Formula	Symmetry	Case	Method	Remark	Result
Ba3MnO9Ti2	P-3m1, trigonal	v_Ti⁰ defect, 30-site supercell	DFT (r2SCAN)	-	average outward relaxation of the first-neighbor shell around the defect 0.224 Å; maximum host-atom displacement Δr_max 0.283 Å
Ca5Se4Te	I4/m	-	DFT (r2SCAN)	-	mean atomic volume 27.4 Å³/atom
CdGa2GeO6	C2/c	-	MACE-MPA-0+D3(BJ) (machine-learned potential)	-	bulk elastic modulus 97 GPa
CuHfTi	P4/mmm, tetragonal	Ta_Hf defect, 1-in-8 replacement	hybrid DFT (HSE06)	-	D(E) averaged from about 0.4 eV below to about 0.4 eV above E_F 0.463 states/eV per atom
OsAl	-	(110) film, about 11 Å thick	DFT (PBEsol)	-	D(E) averaged from about 0.2 eV below to about 0.2 eV above E_F 0.891 states/eV per atom
(100) CoLaOP surface	P4/nmm, tetragonal	d_slab = 9.7 Å	vdW-DF-C09	-	D(E) averaged from about 0.2 eV below to about 0.2 eV above E_F 0.299 states/eV per atom; maximum spin magnetic moment on a single atom 0.001 Bohr magnetons
(010) BaN6 surface	P21/m, monoclinic	d_slab = 10.8 Å	hybrid DFT (HSE06)	-	EA 1.01 eV
Pt4SSe9V	P3m1, trigonal	Sb_Se defect (site 8 of 9), 1-in-27 replacement	rVV10	doubtful: the cells may differ in a second way, such as a distortion that only some of them made, so their differences needn't come from the stated change	energy of substitution 0.46 eV